Calculated properties

According to r2SCAN, a single Na atom inserted into an amorphous SiCN:H network with 21 at.% H (charge state +1, averaged over cells) (remark: not checked against measurements; the glass is a bond-switching model; the guest binds to a flaw of the glass in some cells) has an activation barrier for moving 10 Å from the ground-state site of 1.65 eV.
At the transition-state theory on r²SCAN+rVV10 level, bis(dimethylamino)dimethylsilane adsorbed on amorphous Si3N4 with 4.3 NH2 and 4.3 NH per 100 Å² of surface (1.16 nm² surface unit cell) (remark: not checked against measurements; one patch of a glass that a learned potential made; the slab has a lower form) shows a molecular desorption activation energy from the local Arrhenius slope at 250 °C of 0.64 eV, a log10 of the prefactor of molecular desorption in s⁻¹ at 250 °C of 18.2, a log10 of the rate constant for non-dissociative desorption in s⁻¹ at 150 °C of 10.6, a log10 of the rate constant for non-dissociative desorption in s⁻¹ at 250 °C of 12.0 and a log10 of the rate constant for non-dissociative desorption in s⁻¹ at 350 °C of 13.0.
According to B2GP-PLYP-D3(BJ)//ωB97X-D3(BJ), the gas-phase dissociative ionization e⁻ + CHFI → CHI + F⁺ + 2 e⁻ (remark: not checked against measurements; a ground state's spin is unsure) has a thermochemical onset at 0 K of 22.22 eV.
At the rev-vdW-DF2//r²SCAN+rVV10 level, tetrakis(ethylmethylamido)hafnium adsorbed on bare Cu(111) surface (1.48 nm² surface unit cell) (remark: this method missed its lab check on desorption) shows a molecular adsorption energy, E(surface + molecule) − E(surface) − E(molecule) of -1.32 eV.